Calculated properties

r2SCAN+rVV10//rev-vdW-DF2 run on the reaction SiBr2I2* → SiBr2I* + I* on Si-terminated C54-TiSi2(111) (remark: not checked against measurements) finished: ΔrE for separately adsorbed species = -1.18 eV
rev-vdW-DF2//r2SCAN+rVV10 run on Cu native-oxide surrogate, Cu2O(100) with 5.6 bridging OH per square nanometer, reaction Ru(tmm)(CO)3 → C7H5O3Ru* + H* (by C-H scission; Ru(tmm)(CO)3 = tricarbonyl(trimethylenemethane)ruthenium), 1.43 nm² of surface per supercell (remark: not checked against measurements) finished: reaction energy before product desorption, relative to the separated reactants, with the surface annealed = -0.05 eV
r2SCAN+rVV10//rev-vdW-DF2 run on the reaction C2H4* → CH2CH* + H* on Rh(111) precovered with 6.0 CH3C per nm², 1.01 nm² cell (remark: not checked against measurements; the slab's lower magnetic state isn't used) finished: ΔrE for separately adsorbed species = -0.14 eV
rev-vdW-DF2 run on Rh(PF3)4(ads) → Rh(PF3)3(ads) + PF3(ads) on RhSi(011) with Si termination, MnP structure type, axes b < a < c (remark: this method puts whole depositions too far uphill) finished: ΔrE for separately adsorbed species = -1.72 eV
r2SCAN+rVV10//rev-vdW-DF2 run on decomposition of chemisorbed or physisorbed SiH2F to surface-bound SiHF and H on Ni/Si-terminated NiSi(111) (remark: not checked against measurements) finished: ΔrE for separately adsorbed species = -0.66 eV
r2SCAN+rVV10//rev-vdW-DF2 run on Sc(C2H5)Br2* dissociation into ScBr2* and C2H5* on the Al/Sc-terminated Al3Sc(111) surface (remark: this method puts whole depositions too far uphill) finished: ΔrE for separately adsorbed species = 0.07 eV
rev-vdW-DF2 run on the reaction Zn(C2H5)F* → Zn(C2H5)* + F* on Ru(0001) (remark: this method puts whole depositions too far uphill) finished: ΔrE for separately adsorbed species = -0.06 eV
optB88-vdW//rev-vdW-DF2 run on the reaction Mo(CH2CHCH2)* + H* → Mo* + CH3CHCH2* on Mo(110) (remark: this method puts whole depositions too far uphill) finished: ΔrE for separately adsorbed species = 0.46 eV
rev-vdW-DF2 run on the reaction CH3* → CH2* + H* on Al-terminated Al3Ti(110) (remark: not checked against measurements) finished: ΔrE for separately adsorbed species = 0.15 eV
rev-vdW-DF2 run on CHCHCCHCHC(a) → CCHCHCCHC(a) + H(a) on the Ni(111) facet (remark: not checked against measurements) finished: ΔrE for separately adsorbed species = 0.02 eV
rev-vdW-DF2//r2SCAN+rVV10 run on hydroxylated rutile SnO2(110) with 4.7 on-top OH and 4.7 bridging OH per square nanometre, reaction O-H* + (O)2Sn(NMe2)2* → (O)3Sn(NMe2)* + HNMe2 (later ligand exchange; following O-H* + Sn(NMe2)4 → O-Sn(NMe2)3* + HNMe2 and then O-H* + O-Sn(NMe2)3* → (O)2Sn(NMe2)2* + HNMe2; the grafted Sn is bonded to two O of the surface), slab model with a 1.29 nm² lateral cell (remark: not checked against measurements; charge probably enters the slab's conduction band, so it's sensitive to the k-mesh and method; sensitive to the slab's thickness; the proton has already passed before the step; the starting fragment isn't quite the equation's) finished: reaction energy with products still adsorbed = 1.33 eV, desorption energy of the gas-phase product = 0.53 eV
rev-vdW-DF2//r2SCAN+rVV10 run on hydroxylated m-ZrO2(-111), bridging OH coverage 4.5 nm⁻², reaction O-H* + MoO2Cl2 → O-MoO2Cl* + HCl at a full inhibitor layer of butanal (bound by butanal + H* → C4H9O*; 3.0 per nm²), less one molecule per cell,, 1.33 nm² of surface per supercell (remark: not checked against measurements; other bonds change too) finished: ΔEr for non-interacting reactants going to non-interacting products = -0.57 eV
ωB97M-V//r2SCAN+rVV10 run on a-SiO2 with an OH site density of 4.1 sites/nm², reaction [C2H3O2]* + Hf(NEtMe)4 → NEtMe* + [C2H3O2]Hf(NEtMe)3 (Hf(NEtMe)4 = tetrakis(ethylmethylamido)hafnium) at a full inhibitor layer of acetic acid (bound by AcOH + OH* → C2H3O2* + H2O; 3.4 per nm²), less one molecule per cell,, 1.45 nm² of surface per supercell (remark: not checked against measurements; one patch of a glass that a learned potential made; the slab has a lower form) finished: energy change of reaction from isolated reactants to adsorbed products = -1.76 eV, ΔEr for non-interacting reactants going to non-interacting products = -0.77 eV
HSE06-D3(BJ)//r2SCAN+rVV10 run on β-Si3N4(0001) with 6.0 NH2 and 6.0 NH per nm², etch step (*N)2GeF2 + H2O(g) → (*N)GeF2(OH) + *NH (H2O breaking the Ge-N back bond; once the site has reacted with 1 HF; Ge in place of the reacting Si atom; the site also has a dative bond to *NH2), 1.50 nm² cell (remark: not checked against measurements; other bonds change too) finished: E(product) − E(separated reactants) at the best site found = -0.48 eV
r2SCAN+rVV10//rev-vdW-DF2 run on reaction Ti(N(CH3)2)2(NH3)Cl* → Ti(N(CH3)2)2(NH2)Cl* + H* on N/Ti-terminated TiN(100) (remark: this method puts whole depositions too far uphill) finished: ΔrE for separately adsorbed species = -0.77 eV
HSE06-D3(BJ)//r2SCAN+rVV10 with a ωB97M-V cluster correction run on Si(100)-(2×1):F with one F on each dimer atom, etch step (*Ge)2SiF2 + F(g) → (*Ge)SiF3 + *Ge• (F• breaking the Si-Ge back bond, from the Si side; once the site has reacted with 1 F2; Ge in place of three of the site's Si neighbours), periodic surface cell, 1.18 nm² in area (remark: not checked against measurements; the path was followed in a higher electronic state) finished: ΔE_rxn (separated reactants → product) = -4.11 eV